{"compound": "(101)-oriented alpha-cristobalite SiO2 with 4.9 Q3 Si-OH surface sites per nm²", "system": "band of the antisymmetric Mo-Cl stretch of Cl bonded to Mo (one mode per cell) at the reacting site after the step O-MoCl4* + N2H4 → O-MoCl3(NHNH2)* + HCl (earlier: MoCl5 binds at O-H and loses Cl as HCl), slab model with a cell area of 1.6 nm²", "method": "rev-vdW-DF2", "remark": "not checked against measurements; the product may have lower forms", "IIR per cell (E ⊥ surface) [km/mol]": 0.7}
{"compound": "a-InGaZnO4 (6.9 OH/nm²)", "system": "band of the rock of CH3 bonded to C (the 2nd highest in wavenumber of 3 such; 2 modes per cell) at the reacting site before the step O-H* + O-SiH2(NHtBu)* → (O)2SiH2* + tBuNH2 (earlier: SiH2(NHtBu)2 binds at O-H and loses NHtBu as tBuNH2), slab model with a cell area of 1.2 nm²", "method": "r2SCAN+rVV10", "remark": "not checked against measurements; one small patch, and a learned potential made the glass", "IIR per cell (E ⊥ surface) [km/mol]": 1.6}
{"compound": "otherwise H-passivated (110) surface of Si", "system": "band of the symmetric Ge-H stretch of GeH3 bonded to Ge (mixed with the symmetric Ge-H stretch of GeH3 bonded to Si; one mode per cell) at the reacting site after the step Ge2H6(g) → GeH3* + GeH3* (at two bonded surface atoms (bare Si and bare Ge)), slab model with a cell area of 1.3 nm²", "method": "DFT-PBEsol", "remark": "not checked against measurements; the product may have lower forms; rough, from few k-points", "IIR per cell (in-plane, x + y) [km/mol]": 1.6}
{"compound": "amorphous Si3N4 surface carrying 4.3 × 10¹⁴ NH2/cm² and 4.3 × 10¹⁴ NH/cm²", "system": "band of the N-H stretch of hydrogen-bonded NH bonded to two Si (one mode per cell) at the reacting site before the step N-H* + Hf(NMe2)4 → N-Hf(NMe2)3* + HNMe2, slab model with a cell area of 1.2 nm²", "method": "rev-vdW-DF2", "remark": "not checked against measurements; one small patch, and a learned potential made the glass", "IIR per cell (E ⊥ surface) [km/mol]": 29}